Compound  Functional  Remark  Standard deviation over sites of the energy as a hydroxyl beside two trapped electrons less that as a hydride (charge -1) [eV]
H interstitial in amorphous Al-Sn-Zn-O (Al:Sn:Zn = 1:2:4)  hybrid DFT (HSE06)  a learned potential made the glass; not checked against measurements; some of its traps are shallow in r2SCAN, and may ionise in a larger cell  0.41